Simulation summary

| formula | space group | case | theory | result |
|---|---|---|---|---|
| InAuNi2 | P4/mmm, #123 | +1.5% biaxial (100) strain at constant perpendicular cell length | r²SCAN | ⟨dNN⟩ 2.707 angstrom; shortest In–X distance (X in the first shell) 2.707 angstrom; largest In–ligand distance in the first coordination shell 2.856 angstrom |
| Co9B2Ge4 | I-42m, #121 | +4.5% strain along the [001] axis, no transverse cell relaxation | r²SCAN | ⟨dNN⟩ 2.185 angstrom; shortest B–X distance (X in the first shell) 2.125 angstrom; largest B–ligand distance in the first coordination shell 2.229 angstrom |
| iron tetraboride | Pnnm, #58 | +3% strain along the [010] axis, no transverse cell relaxation | r²SCAN | ⟨dNN⟩ 1.784 angstrom; shortest Fe–X distance (X in the first shell) 2.014 angstrom; largest Fe–ligand distance in the first coordination shell 2.231 angstrom |
| InGeTe3 | P-31m | +1% biaxial strain in the (0001) plane, other dimensions held | r2SCAN+rVV10 | ⟨dNN⟩ 2.641 angstrom; shortest Te–X distance (X in the first shell) 2.588 angstrom; largest Te–ligand distance in the first coordination shell 2.588 angstrom |
| Ga3Zn3Hf | R-3m, #166 | -1.5% biaxial (0001) strain at constant perpendicular cell length | r²SCAN | ⟨dNN⟩ 2.710 angstrom; shortest Hf–X distance (X in the first shell) 2.710 angstrom; largest Hf–ligand distance in the first coordination shell 2.834 angstrom |
| LaAlO3 | Imma | on the lattice of LaVO3 | PBEsol | ⟨dNN⟩ 2.049 angstrom; average of the 6 shortest interatomic distances from the Al site 1.945 angstrom |
| ordered Ge0.5Si0.5O2 | I41md, #109 | +3% biaxial (001) strain at constant perpendicular cell length | r²SCAN | ⟨dNN⟩ 1.791 angstrom; shortest Si–X distance (X in the first shell) 1.768 angstrom; largest Si–ligand distance in the first coordination shell 1.939 angstrom |
| Al5TaTi4 | P4/mmm, #123 | +1.6% biaxial (001) strain at constant perpendicular cell length | r²SCAN | ⟨dNN⟩ 2.857 angstrom; shortest Ta–X distance (X in the first shell) 2.857 angstrom; largest Ta–ligand distance in the first coordination shell 2.901 angstrom |
| AlGa2In5N8 | P3m1, #156 | +2.25% shear, axes [1-100] and [11-20] | HSE06 | ⟨dNN⟩ 2.017 angstrom; shortest Ga–X distance (X in the first shell) 1.925 angstrom; largest Ga–ligand distance in the first coordination shell 2.055 angstrom |
| GaIr2Sc | Fm-3m, #225 | - | r²SCAN | ⟨dNN⟩ 2.694 angstrom; a 6.222 angstrom; average of the 8 shortest interatomic distances from the Ga site 2.694 angstrom |
| Au3Ta5 | P4/mmm, #123 | fixed Zr5Au3 cell | PBEsol | ⟨dNN⟩ 2.956 angstrom; mean first-shell distance ⟨R⟩ for the Ta site 3.135 angstrom |
| CuAg2F4 | Cmce, #64 | +1% biaxial (001) strain at constant perpendicular cell length | r²SCAN | ⟨dNN⟩ 2.038 angstrom; shortest Ag–X distance (X in the first shell) 2.407 angstrom; largest Ag–ligand distance in the first coordination shell 2.524 angstrom |
| Ni2Co3Fe3 | Fmmm, #69 | fixed Fe3Co3Pd2 cell | PBEsol | ⟨dNN⟩ 2.560 angstrom; average of the 12 shortest interatomic distances from the Ni site 2.566 angstrom |
| V2WN3 | P3 | +2% biaxial strain in the (0001) plane, other dimensions held | r²SCAN | ⟨dNN⟩ 1.997 angstrom; shortest V–X distance (X in the first shell) 1.934 angstrom; largest V–ligand distance in the first coordination shell 2.099 angstrom |
| TiTaNbHfC4 | P-1, #2 | -2.4% biaxial (100) strain at constant perpendicular cell length | r²SCAN | ⟨dNN⟩ 2.184 angstrom; shortest Hf–X distance (X in the first shell) 2.232 angstrom; largest Hf–ligand distance in the first coordination shell 2.247 angstrom |
| Ru7Ti2 | Fmmm, #69 | fixed Ti2Al7 cell | r²SCAN | ⟨dNN⟩ 2.571 angstrom; mean first-shell distance ⟨R⟩ for the Ru site 2.837 angstrom |
| HgCdAgBSe4 | I-4, #82 | +3% strain along the [100] axis, no transverse cell relaxation | HSE06 | ⟨dNN⟩ 2.318 angstrom; shortest Cd–X distance (X in the first shell) 2.676 angstrom; largest Cd–ligand distance in the first coordination shell 2.680 angstrom |
| Cu5Al | P2/m, #10 | fixed NiCu5 cell | PBEsol | ⟨dNN⟩ 2.488 angstrom; average of the 12 shortest interatomic distances from the Al site 2.511 angstrom |
| Sn4CuAu2 | C2/m, #12 | +4.5% biaxial (010) strain at constant perpendicular cell length | r²SCAN | ⟨dNN⟩ 2.788 angstrom; largest Cu–ligand distance in the first coordination shell 2.816 angstrom |
| Pt2Fe3Rh2Ir | Fmmm, #69 | fixed IrRh2Fe3Co2 cell | PBEsol | ⟨dNN⟩ 2.557 angstrom; average of the 12 shortest interatomic distances from the Pt site 2.570 angstrom |
| Bi4In2CaBa | Imma, #74 | fixed BaCaMg2Bi4 cell | r²SCAN | ⟨dNN⟩ 3.181 angstrom; average of the 8 shortest interatomic distances from the In site 3.238 angstrom |
| Ga2Sc3Na3N6 | P-6, #174 | +1.6% biaxial (0001) strain at constant perpendicular cell length | r²SCAN | ⟨dNN⟩ 2.018 angstrom; shortest Ga–X distance (X in the first shell) 1.872 angstrom; largest Ga–ligand distance in the first coordination shell 1.919 angstrom |
| Hg2MgSSe2 | P-3m1 | on the lattice of Cd2MgSSe2 | PBEsol | ⟨dNN⟩ 2.716 angstrom; average of the 6 shortest interatomic distances from the Hg site 2.775 angstrom |
| 1T''-vanadium ditelluride | C2/m, #12 | +1.8% shear, axes [100] and [010] | r2SCAN+D3(BJ) | ⟨dNN⟩ 2.614 angstrom; shortest V–X distance (X in the first shell) 2.540 angstrom; largest V–ligand distance in the first coordination shell 2.785 angstrom |
| SnCdBr6 | R-3, #148 | fixed CdOsBr6 cell | r²SCAN | ⟨dNN⟩ 2.621 angstrom; average of the 6 shortest interatomic distances from the Sn site 2.604 angstrom |
| CsAuMnTe2 | Cmme | spins up-up-down | PBEsol | ⟨dNN⟩ 2.874 angstrom |
| Sr2N2S | C2/c, #15 | fixed Ca2N2S cell | r²SCAN | ⟨dNN⟩ 2.024 angstrom; average of the 7 shortest interatomic distances from the Sr site 2.705 angstrom |
| CdHf3C | Cmcm, #63 | fixed Hf3AlC cell | r²SCAN | ⟨dNN⟩ 2.387 angstrom; average of the 8 shortest interatomic distances from the Cd site 2.929 angstrom |
| KLaCl4 | P4/mmm | on the lattice of KLaBr4 | HSE06 | ⟨dNN⟩ 3.116 angstrom; average of the 9 shortest interatomic distances from the Cl site 3.425 angstrom |
| wurtzite cadmium oxide | P63mc, #186 | +2% strain along the [11-20] axis, no transverse cell relaxation | PBEsol | ⟨dNN⟩ 2.204 angstrom; shortest O–X distance (X in the first shell) 2.204 angstrom; largest O–ligand distance in the first coordination shell 2.229 angstrom |
| BiPtSe | Pmn21, #31 | +1.5% shear, axes [001] and [100] | r²SCAN | ⟨dNN⟩ 2.644 angstrom; shortest Pt–X distance (X in the first shell) 2.594 angstrom; largest Pt–ligand distance in the first coordination shell 2.749 angstrom |
| Ga2Ti5ZrO2 | Amm2, #38 | fixed Hf5ZrGa2O2 cell | r²SCAN | ⟨dNN⟩ 2.321 angstrom; average of the 2 shortest interatomic distances from the Ti site 2.200 angstrom |